Calculated properties

[HSE06 hybrid DFT] Si dangling bond (backed by three C) with added SH near the interface of nitrided SiO2 on the polar faces of 4H-SiC, 0.7 Å into 4H-SiC from interface 1, Si face (0001) of 4H-SiC against nitrided SiO2 (remark: one site in one model; shallow levels aren't counted; a lower structure may be missing; its depth differs with its charge): charge state of lowest formation energy for EF from Ev to Ec of 4H-SiC = 0.00 e
[rev-vdW-DF2] elementary step HCl* → Cl* + H* on the Al-terminated Al3Ti(110) surface bearing 11.4 pre-adsorbed Cl per nm², simulation cell of 1.4 nm² in the surface plane (remark: the layer has a lower arrangement that the search missed; the surface itself rearranges; counts from the reactant's rearranged layer; the top may be too high, as its layer is in a higher form than the reactant's; may include a further rebuilding of the surface): breaking Cl-H bond distance at the TS = 1.49 Å, imaginary frequency of the transition state (magnitude, rigid slab) = 297 cm^-1, net atomic Bader charges summed over the adsorbate in the transition state = -0.41 e, ZPE difference between transition state and initial state = -0.08 eV
[rev-vdW-DF2//r2SCAN+rVV10] (0001) surface of β-Si3N4 terminated by NH2 (6.0 nm⁻²) and NH (6.0 nm⁻²), etch step (*N)2(*NH)Si(OCH3) + HF(g) → (*N)2SiF(OCH3)···*NH2 (HF adding across the Si-N back bond (to *NH)), periodic slab with a lateral area of 1.50 nm² (remark: not checked against measurements): energy of adsorption before reaction (negative = favourable) = -0.81 eV
[r2SCAN on HSE06 geometries] polar orthorhombic hafnium dioxide (space group No. 29), substitutional Y impurity at the Hf site (Y_{Hf}), charge +1, spin 1, about C1 symmetry, nucleus: O with 2 Hf at 2.11 to 2.14 Å, 1 O at 2.32 Å and 1 Y at 2.37 Å, 4.39 Å from the atom with the most spin (remark: a lower, rearranged state exists; the defect's images may have set the spin's place; the electron may be partly the host's own; in a test radical the isotropic part was over 25% off the all-electron value): isotropic hyperfine interaction with the oxygen-17 nucleus = -37.8 MHz, ¹⁷O dipolar hyperfine coupling T (A∥ = a_iso + 2T) = -40.1 MHz
[DD-PBE0 on HSE06 geometries] monoclinic zirconium oxide (space group No. 14), Al-Ga pair (Al_{Zr}–Ga_{Zr}), charge -1, spin 1/2, about C1 symmetry, nucleus: Zr with 7 O at 2.05 to 2.35 Å, 4.89 Å from the atom with the most spin (remark: this charge is never the stable one; the isotropic part is numerically unsure by about 3 MHz; the isotropic part lacks core polarization): isotropic hyperfine parameter a for zirconium-91 = -2.45 MHz
[HSE06 hybrid DFT] As vacancy–H complex in the interface region of Al2O3 on the As-terminated (001) surface of In0.5Ga0.5As, 1.1 Å below the upper Al2O3/As-terminated In0.5Ga0.5As(001) interface (interface 1), in the In0.5Ga0.5As (remark: one site in one model; not checked against measurements): Eb,H (positive if bound) w.r.t. interstitial H 9.1 Å into In0.5Ga0.5As at EF = EV(In0.5Ga0.5As) = 1.11 eV, binding energy (positive if bound) relative to interstitial H 9.1 Å into the In0.5Ga0.5As, Fermi level at mid-gap of In0.5Ga0.5As = 1.45 eV, Eb (positive = bound) vs. H_i at 9.1 Å depth in In0.5Ga0.5As, EF = E_CBM of In0.5Ga0.5As = 1.45 eV
[r2SCAN with semicore states] In2O3 (amorphous), In atom (bonded to 5 O at 2.06 to 2.23 Å), quenched structure 5, no defects (remark: such values missed their lab check, which had only other elements; a learned potential made the glass): ¹¹⁵In NQCC (C_Q) = -277 MHz
[ωB97M-V/SMD//B3LYP-D4] the aqueous cleavage of the Ti-N bond of Ti(NH2)3-NHTi(NH2)3 (a cluster model of a nitrogen-rich nitride of Ti) by HF2⁻, 3 further explicit waters, etchant at 1 mol/L, an alternative to the lowest path found, a path on which the metal first binds the new group (remark: this method missed its lab check; the metal has fewer neighbors than in many solids, so may react far more easily than its film; the metal may hold too few waters; ωB97M-V's barriers on metals are below measured ones; forms with a further bridge, which can be much lower, were left out): Δ‡G at 25 °C (greatest increase from the reactants or any preceding local minimum) = 48.7 kJ mol⁻¹
[r2SCAN with semicore states] non-crystalline In-Ga oxide of metal composition In:Ga = 1:1, Ga atom (bonded to 4 O at 1.79 to 1.86 Å), quenched structure 7, no defects (remark: such values missed their lab check; a learned potential made the glass): ⁷¹Ga QCC (C_Q) = 20.6 MHz
[HSE06 hybrid DFT] GaAl3P4 (space group No. 215), substitutional Mn impurity at the Ga site (Mn_{Ga}), ordered alloy (remark: this method missed its lab check): most positive stable charge state = 1 e, lowest stable charge state q = -1 e
[r2SCAN meta-GGA] C diffusion in bulk fcc Ir (remark: this method missed its lab check): overall diffusion activation energy (migration plus any defect formation) = 1.55 eV
[CCSD(T)//ωB97X-D3(BJ)] the gas-phase dissociative ionization e⁻ + HfF4(NCMe) → HfF4⁺ + MeCN + 2 e⁻, NCMe: acetonitrile (remark: not checked against measurements): thermodynamic threshold energy at 0 K = 15.15 eV
[optB88-vdW//rev-vdW-DF2] N2H4* → 2 NH2* on Cp-precovered Rh(111) (1.3 Cp/nm²), simulation cell of 1.57 nm² in the surface plane (remark: the same calculation in rev-vdW-DF2 missed its lab check on clean surfaces' barriers): activation energy (Ea) relative to the adsorbed reactant state = 0.27 eV, activation barrier for the back reaction starting from separately adsorbed products = 1.70 eV
[r2SCAN+rVV10] SiMe4 adsorbed on bare Pd(111), coverage 0.95 per nm², intact: shortest H(adsorbate)-Pd(surface) bond length = 2.13 Å, largest change in carbon-hydrogen bond length on adsorption = 0.019 Å
[r2SCAN meta-GGA] amorphous In-Ga-Zn oxide (In:Ga:Zn = 2:1:3), O atom (bonded to 1 In, 1 Ga and 1 Zn; 3.05 Å from the defect) at an O vacancy holding one H (charge +1; as H on metal; the missing O was bonded to 2 In, 1 Ga and 1 Zn; nearest metals Ga at 1.7 Å, In at 2.2 Å, In at 2.5 Å, Zn at 2.5 Å and Ga at 3.2 Å) (remark: not checked against measurements; a learned potential made the glass; without the cell's charged background, about 0.2 eV higher per unit of positive charge; with the core hole its sign may differ): initial-state O 1s binding energy relative to the average for oxygen in the defect-free film = -0.02 eV, initial-state contribution to the O 1s binding energy shift, referenced to the same atom with no defect present = 0.13 eV
[RPBE on r2SCAN geometries] Os (space group P63/mmc), Mg migration by the vacancy mechanism, on Os's site, paired with a vacancy of Os (remark: the same calculation in r2SCAN missed its lab check on differences between solutes): Q with thermal equilibrium vacancies = 5.68 eV, activation energy of diffusion at a fixed vacancy concentration = 2.60 eV